Crystal	Symmetry	expt.	Method	Formation energy [eV per atom]
La₂MnN₃	Immm	-	r2SCAN	-1.3
Ru₂Cu₄Si	C2/m	-	r2SCAN	-0.1
Nb₂OTe₂	C2/m	-	r²SCAN+rVV10	-1.1
calcium tetraborate (CaB₄O₇)	P4₁2₁2	CaB4O7 (amorphous): formation enthalpy -786.2 kcal/mol, or -2.841 eV/atom (298 K, glass)	HSE06	-2.7
gallium suboxide (Ga₂O)	P1̄	Ga2O (phase not stated): formation enthalpy -85 kcal/mol, or -1.23 eV/atom (298 K)	r2SCAN	-1.1
MgAl₂SiN₄	Pmn2₁	-	r2SCAN	-1.5
CaCu2O3	C2/c	-	r2SCAN	-1.5
Mn₂Co₅Sn	Cmmm	-	r2SCAN	-0.1